Calculated properties

Si(111) with every top Si atom bearing a single H, etch step (*Si)3SiF + HCl(g) → (*Si)2SiClF + *SiH (HCl breaking the Si-Si back bond), 1.15 nm^2 surface supercell
functional: transition-state theory on ωB97M-V//r²SCAN+rVV10 with a CCSD(T) cluster correction
remark: r2SCAN+rVV10 missed its lab check on barriers
log10 of the rate of crossing the barrier in s⁻¹ (from the gas at 1 Torr, per free site, 25 °C): -28.3
log10 of the rate of crossing the barrier in s⁻¹ (from the gas at 1 Torr, per free site, 250 °C): -14.9
log10 of the rate of crossing the barrier in s⁻¹ (from the gas at 1 Torr, per free site, 600 °C): -7.6
log10 of the rate constant of crossing the barrier in s⁻¹ (from the adsorbed state, 25 °C): -22.1
log10 of the rate constant of crossing the barrier in s⁻¹ (from the adsorbed state, 250 °C): -7.5

α-quartz SiO2(0001) with 9.7 × 10¹⁴ F atoms/cm², etch step (*O)2SiF2 + H2O(g) → (*O)SiF2(OH) + *OH (H2O breaking the Si-O back bond), supercell cross-section 1.44 nm²
functional: transition-state theory on RPBE//r²SCAN+rVV10
remark: r2SCAN+rVV10 missed its lab check on barriers; a higher saddle may lie on the way
log10 of the rate of crossing the barrier in s⁻¹ (from the gas at 1 Torr, per free site, 25 °C): -20.4
log10 of the rate of crossing the barrier in s⁻¹ (from the gas at 1 Torr, per free site, 250 °C): -10.8
log10 of the rate of crossing the barrier in s⁻¹ (from the gas at 1 Torr, per free site, 600 °C): -5.6

unpassivated, adsorbate-free Si(001) surface, 2×1, reaction Ge2H6(g) → Ge2H5* + H* (dissociative adsorption; Ge2H5 goes to the Ge atom and H to the Si atom) at the two atoms of one dimer (bare Si and bare Ge), periodic surface cell, 2.36 nm²
functional: transition-state theory on RPBE//r²SCAN+rVV10
remark: r2SCAN+rVV10 missed its lab check on barriers; a barrierless path may exist
log10 of the rate of crossing the barrier in s⁻¹ (from the gas at 1 Torr, per free site, 400 °C): -1.8
log10 of the rate of crossing the barrier in s⁻¹ (from the gas at 1 Torr, per free site, 600 °C): -1.0
log10 of the rate of crossing the barrier in s⁻¹ (from the gas at 1 Torr, per free site, 800 °C): -0.5
log10 of the rate of crossing the barrier in s⁻¹ (from the gas at 1 Torr, per free site, 1000 °C): -0.1